Calculated properties

compound	space group	case	functional	remark	result
Ag2BInS4	I-4	(100) surface, film 8.3 angstroms in thickness	PBEsol	-	electron affinity 4.5 eV
BaMg2AuSi	I4mm	(100) surface, 6.8 Å film	rMS-RPBEl	doubtful: it includes the strain energy of another functional's geometry	surface energy per unit area 0.9 J/m²
CdCl4K2	C2/m	-	HSE06	-	calculated maximum gap around the Fermi energy 4.997 eV; calculated ε(lowest unoccupied) − ε(highest occupied) 4.997 eV
BaIrGa2	P63/mmc	neutral Ir interstitial, 32-atom cell	PBEsol	-	DOS within ~0.4 eV of EF 0.595 states/eV per atom
PtSb2Zr6	P31m	-	MS-B86bl	-	DOS within ~0.4 eV of EF 0.717 states/eV per atom
BaO6SrWZn	F-43m	V(Ba)[0] defect, calculated in a cell of 40 atoms	r²SCAN	-	total magnetic moment per cell 2 μ_B; maximum local spin moment 0.115 μ_B
Ga7P6Sb	R3m	-	r²SCAN	-	unit-cell edge length a 3.921 Å; unit-cell edge length c 67.41 Å
O3SrTc	C2/m	-	r2SCAN+D3(BJ)-ATM	-	cell volume per atom 15 Å^3/atom